Computed values

ωB97M-V/SMD//B3LYP-D4 predicts that the intermediate in the aqueous oxidation of the Si-C bond of Si(OH)F2-CH3 (a cluster model of a low-k organosilicate) by H2SO5 (3 further explicit waters, etchant at 1 mol/L, its parts already together, multistep oxidation; at this point: adduct) has a Si-C WBO (bond to leaving group) of 0.79, a q_IAO(central Si) of 1.90 e and a charge of the departing C atom in the intrinsic atomic orbital basis of -0.93 e.